DFT results

| Compound | Space group | System | Theory | Remark | DOS within ~0.2 eV of E_F [states/eV per atom] |
|---|---|---|---|---|---|
| InAgB2C2 | P-3m1 | with the lattice vectors of LiAgB2C2 | vdW-DF-cx | - | 0.222 |
| CrSe3 | Ama2 | - | PBE+D3(BJ) | doubtful | 0.428 |